DFT (LDA) predicts that an isolated sheet of HfZr2S6 in P-31m, trigonal (1 layer) has an EA of 5.49 eV.
TM gives the (100) facet of Ag2Se (disilver selenide) in Pnma, orthorhombic (10.5 Å film) (remark: doubtful: the cells may differ in a second way, such as a distortion that only some of them made, so their differences needn't come from the stated change) an EA of 4.72 eV.
DFT-HSE06 predicts that the (11-20) surface of SnGe4Se4Te in R3m (8.0 Å film) has an EA of 3.91 eV.
rVV10 predicts that an isolated sheet of HgTeSe2 in C2/m, monoclinic (5 layers) has an EA of 4.86 eV.